According to r2SCAN meta-GGA, ZrSi4GeN8 (space group I-4) (+1.6% biaxial strain in the (001) plane) has a conduction-band effective mass of 0.49 m0.
According to GGA-PBE, tetragonal Cd$_2$MgSSe$_2$ (space group #119) has a conduction-band effective mass of 0.13 m0.